DFT results

1. Cu2PbSSeTe (P21, monoclinic): r²SCAN+SOC density of states within about 0.4 eV of the Fermi level 0.657 states/eV per atom
2. Ir2LaTi2 (Fmmm, orthorhombic): optPBE-vdW density of states within about 0.4 eV of the Fermi level 0.925 states/eV per atom